First-principles data

EuTb2S4 [I-42d] | DFT (r2SCAN) | calculated density 6.57 g/cc | decomposition energy (negative if stable) 34 meV/atom
SrSi2 [P-3m1] | G0W0@r2SCAN | G0W0 electron lifetime at 2 eV 7.8 fs | single-shot GW inelastic MFP of excited electrons at 2 eV 4.8 nm | single-shot GW inelastic MFP of excited electrons at 5 eV 1.8 nm | quasihole lifetime at 2 eV from one-shot GW 5.7 fs | hot-hole inelastic mean free path λ_h at 2 eV from one-shot GW 3.0 nm
aragonite-type SrCO3(210) slab | r2SCAN+rVV10 | γ_surf 0.68 J/m^2
YCuTe2 [P2/m] | r2SCAN's bands fitted to HSE06's (with spin-orbit coupling) | band-gap energy of the bands employed, from HSE06 with spin-orbit coupling (SOC) 0.42 eV